Simulation summary

Hf2TaN4 [C2/m]; r²SCAN, from the optical spectrum; plasma frequency of the Drude term 3.23 eV
PbIn2Zr2O4 [P-3m1], wavelength: 633, thickness: 10; PBEsol, from the optical spectrum; plasma frequency of the Drude term 6.02 eV
NiGa [P6/mmm]; r²SCAN, from the optical spectrum; plasma frequency of the Drude term 5.60 eV
YPd2Si2 [I4/mmm]; r²SCAN, from the optical spectrum; plasma frequency of the Drude term 5.56 eV